First-principles data

C11b Cr2Al, cadmium atom occupying an aluminum lattice site (Cd_Al), 1 out of 9 | rev-vdW-DF2 | density of states within about 0.4 eV of the Fermi level: 0.793 states/eV per atom